Simulation summary

Calculations on a Si atom (bonded to N and 3 C; one of 2 alike) of intact adsorbed SiMe3(NHSiMe3) on (111) surface of iridium with 25% of its fcc hollows occupied by oxygen in a 2×2 superstructure (areal coverage of 0.98 per square nanometer) with r²SCAN+rVV10 yield a r(Si-N) of 1.74 Å, a shortest Si-C bond distance of 1.87 Å, a largest bond length d(Si–C) of 1.88 Å and a perpendicular height above the outermost heavy atom of the adsorbate-free substrate of 3.0 Å.
With transition-state theory on r²SCAN+rVV10, we obtain for the reaction Si-O + H2O → Si-OH + H-O of one molecule with one Si-O bond in low-k organosilicate glass (SiCOH) with a 2:3 CH3:Si ratio (Si$_{27}$C$_{18}$O$_{45}$H$_{54}$ supercell) (one 1.64 Å bond chosen for a low-energy final state, first coordination shell 3 O + 1 C around the attacked Si and 2 Si around the leaving O, whose bond angle is 140°) (remark: not checked against measurements; the glass is a bond-switching model; no tunnelling or back reaction) a log10(A/s⁻¹) at 900 °C (ZPE term included in A) of 11.7.
With DD-RSH-CAM, we obtain for the Ni$_\text{i}$ defect in monoclinic YAl$_{3}$N$_{4}$ (Cm, #8) (chemically ordered alloy) (remark: a lower state may be missing; this method missed its lab check on levels) a zero-phonon line energy E$_{ZPL}$ for capture of a hole by the defect with charge +1 of 2.45 eV, a lattice reorganization energy λ (h⁺ capture, initial q = +1) of 1.06 eV, an average phonon energy for hole capture in charge state +1 of 57 meV, a lower bound to the Huang-Rhys S factor for hole capture at a centre in charge state +1 of 18.7, a classical hole capture barrier from the configuration coordinate diagram (initial charge +1) of 0.45 eV and a PL band maximum ħω_max for radiative capture of a VBM hole in charge state +1 of 1.39 eV.
With DD-PBE0, we obtain for a-In-Zn-O (In:Zn = 2:1) containing an H_i defect (mean across samples, E$_{F}$ at CBM, reservoir ½H$_{2}$) (remark: a learned potential made the glass; not checked against measurements) a ΔE$_{f}$ of the most stable configuration among the sites, q = +1 of -1.30 eV and a formation energy of the charge -1 defect at its most stable site, with only hydrides counted in the -1 state of 0.64 eV.
With transition-state theory on optB88-vdW//r²SCAN+rVV10, we obtain for tricarbonyl(1,3-cyclohexadiene)ruthenium adsorbed on a full inhibitor layer of 3-hexyne (bound by hexyne → C6H9* + ½ H2; 3.2 per nm²), less one molecule per cell, on Ru (0001), bare (A = 1.57 nm², P = 10 Pa) (remark: not checked against measurements; it binds more strongly between the inhibitors; with estimated vibrations) a common logarithm of the fraction of sites occupied by the intact molecule at equilibrium at 250 °C, disregarding reactions of -8.2.
With optB88-vdW//rev-vdW-DF2, we obtain for SiCl$_{2}$I* decomposition to SiClI* + Cl* on the Si termination of C49-TiSi$_{2}$(021) in the a < c < b cell setting (remark: not checked against measurements; the surface itself rearranges; a bond is so stretched that an adsorbate may be little more than its pieces) a reaction energy with each species adsorbed separately of -0.55 eV.
With harmonic transition-state theory on r²SCAN+rVV10//rev-vdW-DF2, we obtain for the reaction HN(CH3)2* → N(CH3)2* + H* on Si-terminated Mo5Si3(110) (remark: the same calculation in rev-vdW-DF2 missed its lab check on barriers) a decadic logarithm of the forward rate coefficient in s⁻¹ at 200 °C of 6.1, a decadic logarithm of the forward rate coefficient in s⁻¹ at 300 °C of 7.3, a decadic logarithm of the forward rate coefficient in s⁻¹ at 400 °C of 8.3, a log10 of the backward rate constant in site⁻¹ s⁻¹ at 300 °C and unit coverages of -0.3 and a log10 of the reactive sticking coefficient at 300 °C of -0.5.
With DD-r²SCAN, we obtain for the (Li$_\text{Zn}$ + Ga$_\text{Zn}$) complex in monoclinic indium gallium zinc oxide (P2/m, #10) (cation-ordered structure, lowest-energy configuration for each charge state) (remark: the supercell may bias an open shell's anisotropy; not checked against measurements) a dE_f/dε_∥ ((001) biaxial strain, tension positive, charge state +1, E$_{F}$ = E$_{VBM}$) of 125 meV/% and a first derivative of the defect formation energy with respect to tensile strain, [100] uniaxial stress, q = +1, Fermi level pinned at the top of the valence band of 23 meV/%.
With harmonic transition-state theory on rev-vdW-DF2, we obtain for I abstraction from adsorbed SiI$_{3}$OC(CH$_{3}$)(CHC(CH$_{3}$)(O)), giving SiI$_{2}$OC(CH$_{3}$)(CHC(CH$_{3}$)(O))* + I*, on Si-terminated NiSi$_{2}$(111) (remark: this method missed its lab check on barriers; a lower, chelated state may have been missed) a decadic logarithm of the forward rate coefficient in s⁻¹ at 200 °C of 8.3, a decadic logarithm of the forward rate coefficient in s⁻¹ at 300 °C of 9.2 and a decadic logarithm of the forward rate coefficient in s⁻¹ at 400 °C of 9.8.
Calculations on the reaction Mo(N(CH3)2)* + H* → Mo* + HN(CH3)2* on Si-terminated Mo3Si(110) with optB88-vdW//rev-vdW-DF2 (remark: the same calculation in rev-vdW-DF2 missed its lab check; the saddle is only one stage's, and another may be higher; DFT didn't follow the whole path) yield a barrier height from the separately adsorbed reactants of 1.44 eV.
Calculations on an O atom (bonded to 1 In and 2 Ga; 3.05 Å from the defect) at interstitial H (charge -1; as a hydroxyl; nearest metals Ga at 2.3 Å, Ga at 2.6 Å, Ga at 2.7 Å, In at 2.8 Å and Ga at 3.1 Å) in a-In-Ga-O (cation ratio In:Ga = 1:2) with r²SCAN (remark: such values missed their lab check; a learned potential made the glass; metals trap two of the electrons, and in HSE06 such forms are almost never as stable as charge +1; includes a lasting rearrangement of the glass) yield a ¹⁷O quadrupolar coupling constant C_Q of 5.28 MHz and an EFG asymmetry parameter η of 0.56.
With GGA-PBEsol, we obtain for the NiAl(110)/Ru(0001) coincidence interface containing interstitial hydrogen (one impurity atom per 0.93 nm², near-coincidence match of 8:15 surface cells, in-plane rotation 30°, misfit accommodated by straining the ruthenium -0.2% and -2.2%) (remark: not checked against measurements; an idealized interface, with no sites tried inside the Ru) a minimum segregation energy over all sites, referenced to an interstitial site in bulk NiAl (negative = attractive) of -0.62 eV.